First-principles data

RuB2 (Pmmn); vdW-DF-cx (remark: doubtful: it includes the strain energy of another functional's geometry); ΔHf: -0.29 eV atom⁻¹